Calculated properties

Compound	Case	Functional	Remark	E$_{t}$ − E$_{V}$ (+2/-1, m-HfO$_{2}$) [eV]
O interstitial near the m-HfO$_{2}$(001)/a-SiO$_{2}$ interface	0.1 Å from interface 1 on the monoclinic HfO$_{2}$ side, bound to 1 O in charge state +2 and 2 Si in charge state -2	DFT (r2SCAN)	one site in one model; includes a wider rearrangement of the stack; the defect moves or rebonds away from this site; not converged with the cell's size; its depth differs with its charge; the same calculation in HSE06 missed its lab check	1.13